First-principles data

Calculations on gaseous [CuBr]2 with PBE0-D3(BJ) yield a Cu-Br internuclear separation (center-ligand) of 2.352 angstrom, an intrinsic atomic orbital (IAO) charge of the central Cu atom of 0.56 e, a net atomic charge of the central copper atom by Bader partitioning of 0.50 e and an intramolecular distance between the two central atoms of 2.370 angstrom.